{"compound": "hexagonal SnCuY₃Se₇", "space_group": "P6₃", "system": "119Sn Mössbauer spectrum", "method": "r2SCAN", "isomer shift against CaSnO3 or SnO2 (Sn) [mm/s]": 1.65, "quadrupole splitting (Sn) [mm/s]": 0.17, "field gradient Vzz (Sn) [×10²¹ V/m²]": -2.08, "field gradient's asymmetry (Sn)": 0.00}
{"compound": "CuSn4", "space_group": "P4/mmm", "system": "119Sn Mössbauer spectrum", "method": "r2SCAN", "isomer shift against CaSnO3 or SnO2 (Sn) [mm/s]": 2.42, "quadrupole splitting (Sn) [mm/s]": 0.27, "field gradient Vzz (Sn) [×10²¹ V/m²]": 2.80, "field gradient's asymmetry (Sn)": 0.97}
{"compound": "hexagonal Sn₃PtPd₂Y₃", "space_group": "P-62m", "system": "119Sn Mössbauer spectrum", "method": "r2SCAN", "isomer shift against CaSnO3 or SnO2 (Sn) [mm/s]": 1.65, "quadrupole splitting (Sn) [mm/s]": 0.79, "field gradient Vzz (Sn) [×10²¹ V/m²]": -8.32, "field gradient's asymmetry (Sn)": 0.97}
{"compound": "Tl2U2SnSe6", "space_group": "C2/m", "system": "119Sn Mössbauer spectrum", "method": "r²SCAN+rVV10", "isomer shift against CaSnO3 or SnO2 (Sn) [mm/s]": 3.86, "quadrupole splitting (Sn) [mm/s]": 0.14, "field gradient Vzz (Sn) [×10²¹ V/m²]": -1.72, "field gradient's asymmetry (Sn)": 0.10}
{"compound": "orthorhombic SnMnAg₂Se₄", "space_group": "Pmn2₁", "system": "119Sn Mössbauer spectrum", "method": "r²SCAN+rVV10", "isomer shift against CaSnO3 or SnO2 (Sn) [mm/s]": 1.68, "quadrupole splitting (Sn) [mm/s]": -0.14, "field gradient Vzz (Sn) [×10²¹ V/m²]": 1.68, "field gradient's asymmetry (Sn)": 0.30}
{"compound": "orthorhombic Sn₂CuAgS₄", "space_group": "Fmm2", "system": "119Sn Mössbauer spectrum", "method": "r2SCAN", "isomer shift against CaSnO3 or SnO2 (Sn) [mm/s]": 2.55, "quadrupole splitting (Sn) [mm/s]": -0.36, "field gradient Vzz (Sn) [×10²¹ V/m²]": 3.86, "field gradient's asymmetry (Sn)": 0.88}
{"compound": "monoclinic Sn₂Cd₂AsP₃", "space_group": "C2", "system": "119Sn Mössbauer spectrum", "method": "r²SCAN+rVV10", "isomer shift against CaSnO3 or SnO2 (Sn) [mm/s]": 1.66, "quadrupole splitting (Sn) [mm/s]": -0.05, "field gradient Vzz (Sn) [×10²¹ V/m²]": 0.57, "field gradient's asymmetry (Sn)": 0.38}
{"compound": "Sr2GaSnAs", "space_group": "P21/m", "system": "119Sn Mössbauer spectrum", "method": "r²SCAN+rVV10", "isomer shift against CaSnO3 or SnO2 (Sn) [mm/s]": 1.98, "quadrupole splitting (Sn) [mm/s]": 0.63, "field gradient Vzz (Sn) [×10²¹ V/m²]": -6.73, "field gradient's asymmetry (Sn)": 0.91}
{"compound": "triclinic SnRb₂Te₃", "space_group": "P-1", "system": "119Sn Mössbauer spectrum", "method": "r²SCAN+rVV10", "isomer shift against CaSnO3 or SnO2 (Sn) [mm/s]": 1.76, "quadrupole splitting (Sn) [mm/s]": -1.00, "field gradient Vzz (Sn) [×10²¹ V/m²]": 10.6, "field gradient's asymmetry (Sn)": 0.91}
{"compound": "Ti2Pd2Sn", "space_group": "R-3m", "system": "119Sn Mössbauer spectrum", "method": "r2SCAN", "isomer shift against CaSnO3 or SnO2 (Sn) [mm/s]": 1.34, "quadrupole splitting (Sn) [mm/s]": 0.57, "field gradient Vzz (Sn) [×10²¹ V/m²]": -6.83, "field gradient's asymmetry (Sn)": 0.00}
{"compound": "Rh3SnBi2", "space_group": "Cmcm", "system": "119Sn Mössbauer spectrum", "method": "r2SCAN", "isomer shift against CaSnO3 or SnO2 (Sn) [mm/s]": 1.79, "quadrupole splitting (Sn) [mm/s]": -0.57, "field gradient Vzz (Sn) [×10²¹ V/m²]": 6.81, "field gradient's asymmetry (Sn)": 0.07}
{"compound": "Nb2PdSn", "space_group": "P21/m", "system": "119Sn Mössbauer spectrum", "method": "r2SCAN", "isomer shift against CaSnO3 or SnO2 (Sn) [mm/s]": 1.78, "quadrupole splitting (Sn) [mm/s]": 1.18, "field gradient Vzz (Sn) [×10²¹ V/m²]": -13.6, "field gradient's asymmetry (Sn)": 0.52}
{"compound": "NaSn(HPO4)F", "space_group": "Pnma", "system": "119Sn Mössbauer spectrum", "method": "r²SCAN+rVV10", "isomer shift against CaSnO3 or SnO2 (Sn) [mm/s]": 3.15, "quadrupole splitting (Sn) [mm/s]": 2.29, "field gradient Vzz (Sn) [×10²¹ V/m²]": -27.6, "field gradient's asymmetry (Sn)": 0.03}
{"compound": "hexagonal SnAlEu", "space_group": "P6₃/mmc", "system": "119Sn Mössbauer spectrum", "method": "r2SCAN", "isomer shift against CaSnO3 or SnO2 (Sn) [mm/s]": 1.78, "quadrupole splitting (Sn) [mm/s]": 0.66, "field gradient Vzz (Sn) [×10²¹ V/m²]": -7.97, "field gradient's asymmetry (Sn)": 0.00}
{"compound": "monoclinic SnCsSbSe₃", "space_group": "P2₁/m", "system": "119Sn Mössbauer spectrum", "method": "r²SCAN+rVV10", "isomer shift against CaSnO3 or SnO2 (Sn) [mm/s]": 2.80, "quadrupole splitting (Sn) [mm/s]": 0.91, "field gradient Vzz (Sn) [×10²¹ V/m²]": -10.9, "field gradient's asymmetry (Sn)": 0.07}
{"compound": "monoclinic Bi₂Sn₂Ba₃", "space_group": "C2/m", "system": "119Sn Mössbauer spectrum", "method": "r²SCAN+rVV10", "isomer shift against CaSnO3 or SnO2 (Sn) [mm/s]": 2.38, "quadrupole splitting (Sn) [mm/s]": 1.88, "field gradient Vzz (Sn) [×10²¹ V/m²]": -21.6, "field gradient's asymmetry (Sn)": 0.56}
{"compound": "La4SnPTe2", "space_group": "P2/m", "system": "119Sn Mössbauer spectrum", "method": "r²SCAN+rVV10", "isomer shift against CaSnO3 or SnO2 (Sn) [mm/s]": 2.00, "quadrupole splitting (Sn) [mm/s]": -0.14, "field gradient Vzz (Sn) [×10²¹ V/m²]": 1.66, "field gradient's asymmetry (Sn)": 0.34}
{"compound": "SnGe", "space_group": "P63mc", "system": "119Sn Mössbauer spectrum", "method": "r2SCAN", "isomer shift against CaSnO3 or SnO2 (Sn) [mm/s]": 1.87, "quadrupole splitting (Sn) [mm/s]": -0.08, "field gradient Vzz (Sn) [×10²¹ V/m²]": 1.03, "field gradient's asymmetry (Sn)": 0.00}
{"compound": "orthorhombic Sn₂AuMg₄", "space_group": "Cmmm", "system": "119Sn Mössbauer spectrum", "method": "r2SCAN", "isomer shift against CaSnO3 or SnO2 (Sn) [mm/s]": 2.32, "quadrupole splitting (Sn) [mm/s]": 1.36, "field gradient Vzz (Sn) [×10²¹ V/m²]": -14.4, "field gradient's asymmetry (Sn)": 0.93}
{"compound": "RhPtZn3Sn2", "space_group": "P63/mmc", "system": "119Sn Mössbauer spectrum", "method": "r2SCAN", "isomer shift against CaSnO3 or SnO2 (Sn) [mm/s]": 1.75, "quadrupole splitting (Sn) [mm/s]": 0.58, "field gradient Vzz (Sn) [×10²¹ V/m²]": -7.05, "field gradient's asymmetry (Sn)": 0.00}
{"compound": "orthorhombic SnRhCa", "space_group": "Pnma", "system": "119Sn Mössbauer spectrum", "method": "r2SCAN", "isomer shift against CaSnO3 or SnO2 (Sn) [mm/s]": 1.75, "quadrupole splitting (Sn) [mm/s]": -0.81, "field gradient Vzz (Sn) [×10²¹ V/m²]": 8.84, "field gradient's asymmetry (Sn)": 0.79}
{"compound": "monoclinic SnAgTeO₆", "space_group": "C2/c", "system": "119Sn Mössbauer spectrum", "method": "r2SCAN", "isomer shift against CaSnO3 or SnO2 (Sn) [mm/s]": 0.18, "quadrupole splitting (Sn) [mm/s]": -0.94, "field gradient Vzz (Sn) [×10²¹ V/m²]": 10.2, "field gradient's asymmetry (Sn)": 0.85}
{"compound": "monoclinic InSnBF₆", "space_group": "C2", "system": "119Sn Mössbauer spectrum", "method": "r²SCAN+rVV10", "isomer shift against CaSnO3 or SnO2 (Sn) [mm/s]": 3.46, "quadrupole splitting (Sn) [mm/s]": 2.60, "field gradient Vzz (Sn) [×10²¹ V/m²]": -29.7, "field gradient's asymmetry (Sn)": 0.60}
{"compound": "monoclinic BiSnAs", "space_group": "C2/m", "system": "119Sn Mössbauer spectrum", "method": "r²SCAN+rVV10", "isomer shift against CaSnO3 or SnO2 (Sn) [mm/s]": 2.31, "quadrupole splitting (Sn) [mm/s]": 0.10, "field gradient Vzz (Sn) [×10²¹ V/m²]": -1.12, "field gradient's asymmetry (Sn)": 0.61}
{"compound": "monoclinic SnCa₂Na₄As₄", "space_group": "Cc", "system": "119Sn Mössbauer spectrum", "method": "r²SCAN+rVV10", "isomer shift against CaSnO3 or SnO2 (Sn) [mm/s]": 1.55, "quadrupole splitting (Sn) [mm/s]": 0.39, "field gradient Vzz (Sn) [×10²¹ V/m²]": -4.10, "field gradient's asymmetry (Sn)": 0.93}
{"compound": "BaPtZn2Sn", "space_group": "I4mm", "system": "119Sn Mössbauer spectrum", "method": "r2SCAN", "isomer shift against CaSnO3 or SnO2 (Sn) [mm/s]": 2.04, "quadrupole splitting (Sn) [mm/s]": -0.47, "field gradient Vzz (Sn) [×10²¹ V/m²]": 5.64, "field gradient's asymmetry (Sn)": 0.00}
{"compound": "La3Ir4Sn4", "space_group": "I-43m", "system": "119Sn Mössbauer spectrum", "method": "r2SCAN", "isomer shift against CaSnO3 or SnO2 (Sn) [mm/s]": 1.66, "quadrupole splitting (Sn) [mm/s]": 1.81, "field gradient Vzz (Sn) [×10²¹ V/m²]": -21.8, "field gradient's asymmetry (Sn)": 0.00}
{"compound": "SnN2F2", "space_group": "Cm", "system": "119Sn Mössbauer spectrum", "method": "r²SCAN+rVV10", "isomer shift against CaSnO3 or SnO2 (Sn) [mm/s]": 3.87, "quadrupole splitting (Sn) [mm/s]": 2.02, "field gradient Vzz (Sn) [×10²¹ V/m²]": -22.4, "field gradient's asymmetry (Sn)": 0.73}
{"compound": "tetragonal SnIn₂Zr₉", "space_group": "P4/mmm", "system": "119Sn Mössbauer spectrum", "method": "r2SCAN", "isomer shift against CaSnO3 or SnO2 (Sn) [mm/s]": 1.48, "quadrupole splitting (Sn) [mm/s]": -0.04, "field gradient Vzz (Sn) [×10²¹ V/m²]": 0.50, "field gradient's asymmetry (Sn)": 0.00}
{"compound": "monoclinic Sn₂Au₅Sb₂", "space_group": "C2/m", "system": "119Sn Mössbauer spectrum", "method": "r²SCAN+rVV10", "isomer shift against CaSnO3 or SnO2 (Sn) [mm/s]": 2.45, "quadrupole splitting (Sn) [mm/s]": 1.08, "field gradient Vzz (Sn) [×10²¹ V/m²]": -11.9, "field gradient's asymmetry (Sn)": 0.79}
{"compound": "Li2AgSn", "space_group": "Fm-3m", "system": "119Sn Mössbauer spectrum", "method": "r2SCAN", "isomer shift against CaSnO3 or SnO2 (Sn) [mm/s]": 2.13, "quadrupole splitting (Sn) [mm/s]": 0.00}
{"compound": "trigonal BaSnP₂O₈", "space_group": "P-3", "system": "119Sn Mössbauer spectrum", "method": "r2SCAN", "isomer shift against CaSnO3 or SnO2 (Sn) [mm/s]": -0.20, "quadrupole splitting (Sn) [mm/s]": 0.28, "field gradient Vzz (Sn) [×10²¹ V/m²]": -3.32, "field gradient's asymmetry (Sn)": 0.00}